| Compound | System | Functional | Remark | r(O-Si) [Å] | Oxygen–carbon bond distance to the adsorbate [Å] | H···A contact length of the accepted hydrogen bond (D = O) [Å] |
|---|---|---|---|---|---|---|
| amorphous SiO2 with a surface OH density of 4.1 nm⁻² | surface O atom (bonded to Si, and to C of the adsorbate; accepting an H bond from O; 0.4 Å below the adsorbate-free surface's top heavy atom) beside reacted CH2 (turned into CH3 (with H from the slab, on O)), θ = 0.69 nm⁻² | r2SCAN+rVV10 | one small patch, and a learned potential made the glass; the surface is metastable, as it has a lower form; other products may be lower | 1.63 | 1.44 | 1.86 |